First-principles data

When Cs4 Ir1 O4 (C2/m) is calculated with r2SCAN, the net magnetization is 0.00 Bohr magnetons per atom.
When O4 Ti3 (Cmcm) is calculated with r2SCAN, the net magnetization is 0.00 Bohr magnetons per atom.
We ran r2SCAN on In3 Pd2 Y12 (I4/mmm) and found that its net magnetization is 0.09 Bohr magnetons per atom.
When MgPd5Bi (P4/mmm) is calculated with r2SCAN, the net magnetization is 0.00 Bohr magnetons per atom.
We ran r²SCAN+D4 on F4 O2 P2 (P2$_{1}$) and found that its net magnetization is 0.00 Bohr magnetons per atom.
When Tc1 V1 (Fd$\bar{3}$m) is calculated with r2SCAN, the net magnetization is 0.00 Bohr magnetons per atom.
We ran r²SCAN+rVV10 on Cl1 Eu2 I3 (Pmc2$_{1}$) (remark: the magnetic order is undecided) and found that its net magnetization is 2.33 Bohr magnetons per atom.
When Al1 Ni1 Ta1 (Cmcm) is calculated with r2SCAN (remark: the magnetic order is undecided), the net magnetization is 0.00 Bohr magnetons per atom.
When AuCu3-type YSn3 (Pm-3m) is calculated with PBE, the net magnetization is 0.00 Bohr magnetons per atom.
We ran r²SCAN+rVV10 on lithium superoxide (LiO$_{2}$) (R$\bar{3}$m) (remark: the magnetic order is undecided) and found that its net magnetization is 0.00 Bohr magnetons per atom.
When CaVO2 (R-3m) is calculated with r2SCAN, the net magnetization is 0.00 Bohr magnetons per atom.
We ran r²SCAN+rVV10 on F4 H2 O2 Sr3 (I4/mmm) and found that its net magnetization is 0.00 Bohr magnetons per atom.